First-principles data

Calculations on the reaction O-[C4H12NSi]* + CoCp2 → O-Co(C5H5)* + [C4H12NSi]C5H5 (CoCp2 = bis(cyclopentadienyl)cobalt) at a full inhibitor layer of bis(dimethylamino)dimethylsilane (bound by SiMe2(NMe2)2 + H* → SiC4H12N* + C2H7N; 0.7 per nm²) on methyl-functionalized amorphous SiO$_{2}$ (model of SiOCH) with 2.8 Si-CH$_{3}$/nm² and 1.4 OH/nm² (1.45 nm² slab cell, gas phase at 10 Pa) with transition-state theory on r²SCAN+rVV10 (remark: not checked against measurements; from a constrained structure, not a true saddle; one patch of a glass that a learned potential made; the final products' energy is unknown; the slab may have a lower form; with estimated vibrations) yield a log10(r$_{net}$ / s⁻¹) per site at 150 °C, competing reactions neglected of -45.3, a log10(r$_{net}$ / s⁻¹) per site at 250 °C, competing reactions neglected of -36.7 and a log10(r$_{net}$ / s⁻¹) per site at 350 °C, competing reactions neglected of -30.8.